Calculated properties

## CuS (R-3m)
r2SCAN+rVV10 results
density: 4.64 g/cm³
cohesive energy: 3.69 eV/atom
states at Fermi level: 0.294 per eV per atom
expt.: CuS (P63/mmc): cohesive energy = 668 kJ/mol (heats of formation); CuS (covellite, P63/mmc): density = 4.6 g/cm³

## La3Te4Br (Pnma)
r²SCAN results
density: 6.00 g/cm³
energy above competing phases: 79 meV/atom
cohesive energy: 4.65 eV/atom

## aluminum thiophosphate (AlPS₄) (I222)
rev-vdW-DF2 results
density: 2.12 g/cm³
energy above competing phases: 14 meV/atom

## WGeAs (C2/m)
r2SCAN+rVV10 results
density: 10.97 g/cm³
energy above competing phases: 33 meV/atom
cohesive energy: 5.20 eV/atom
states at Fermi level: 0.11 per eV per atom

## PbFCl-type barium hydride bromide
r2SCAN+rVV10 results
density: 4.85 g/cm³
energy above competing phases: -50 meV/atom
cohesive energy: 3.71 eV/atom
expt.: density = 4.69 g/cm³ (PbFCl type)

## Rb₂Na₃Mg₂Sb₆ (P4mm)
r²SCAN results
density: 4.24 g/cm³
energy above competing phases: 81 meV/atom
cohesive energy: 2.28 eV/atom
states at Fermi level: 0.37 per eV per atom

## Li₂BiInS₄ (P2/m)
r²SCAN results
density: 4.79 g/cm³
energy above competing phases: 37 meV/atom
cohesive energy: 3.41 eV/atom

## tetragonal GeP (I4mm)
GGA-PBEsol results
density: 4.92 g/cm³
states at Fermi level: 0.20 per eV per atom
expt.: density = 4.9 g/cm³ (tetragonal high-pressure phase (distorted NaCl), quenched, X-ray density)

## LaRu2Al (R-3m)
r²SCAN results
density: 8.29 g/cm³
cohesive energy: 5.40 eV/atom
states at Fermi level: 0.708 per eV per atom

## silver metavanadate (AgVO₃) (R3c)
r²SCAN results
density: 6.14 g/cm³
energy above competing phases: 93 meV/atom
cohesive energy: 4.97 eV/atom
expt.: AgVO3 (orthorhombic): density = 5200 kg/m³

## LiPtSb (P4₂/mmc)
r²SCAN results
density: 9.13 g/cm³
cohesive energy: 3.99 eV/atom
states at Fermi level: 0.149 per eV per atom

## antimony trioxide (Sb₂O₃) (P4₂/nmc)
r2SCAN+rVV10 results
density: 6.12 g/cm³
energy above competing phases: 49 meV/atom
cohesive energy: 4.23 eV/atom
expt.: Sb2O3 (phase not stated): density = 5.5 g/cm³ (specific gravity, commercial pigment or extender grade), cohesive energy = 4.14 eV per atom (heats of formation)